Calculated properties

Task: estimate the DFT-r2SCAN result for PbMg2SiSb4 in I-4 (-1.6% isotropic strain within the (001) plane).
Answer: strain perpendicular to the (001) plane 1.917 %

Task: estimate the DFT-PBEsol result for SnKAs in P3m1.
Answer: theoretical direct gap E_g,dir 0.478 eV

Q: What does DFT (LDA) give for ZnNa2SiTe4 in I-4?
A: The hole effective mass (harmonic mean over directions) is 0.367 m0.

Q: What does DFT-PBEsol give for AgPtSrGe2 in I-4m2?
A: The average DOS within approximately ±0.2 eV of the Fermi level is 0.486 states/eV per atom, the Voigt–Reuss–Hill shear modulus is 33.93 GPa, the Hill-averaged Young's modulus is 89.97 GPa, the single-crystal elastic constant C11 is 143.7 GPa, the single-crystal elastic constant C12 is 40.51 GPa and the single-crystal elastic constant C13 is 68.89 GPa.

Q: What does SCAN give for InMoHf2 in P4/mmm (at 2 GPa)?
A: The cell volume per atom is 19.3 Å³/atom.

Q: What does DFT-PBEsol give for RuGe in Pm-3m?
A: The cell volume per atom is 13.5 Å³/atom.

Q: What does BEEF-vdW give for Ti3Si2 in P4/mbm?
A: The cell volume per atom is 15.2 Å³/atom.

Task: estimate the DFT (LDA) result for SnAgSb2 in Cmmm.
Answer: mean Fermi velocity ⟨v_F⟩ 8.607 10⁵ m/s

Q: What does DFT-r2SCAN give for GaIn3P2Sb2 in C2 (+2% isotropic strain within the (100) plane)?
A: The E_strained − E_unstrained is 5.673 meV per atom and the direction-averaged in-plane stress σ_ip (positive for tension) is 1.558 GPa.

Task: estimate the SOGGA result for BaSr2NiO4 in C2/c.
Answer: cell volume per atom 15.9 Å³/atom

Q: What does sX-LDA give for Ba2NBr in R-3m?
A: The theoretical direct gap E_g,dir is 1.535 eV.

Experimentally, OsAsSe (P21/c) has a density of 10.77 g/cm³ (arsenopyrite type, 298 K, X-ray density).
Q: What does DFT-HSE06 give for OsAsSe in P21/c?
A: The density ρ is 10.88 g/cm3, the ⟨d_NN⟩ is 2.442 angstrom, the cell parameter a is 6.079 angstrom, the lattice parameter b is 6.067 angstrom, the c is 6.156 angstrom and the conventional unit-cell parameter β is 112.3 °.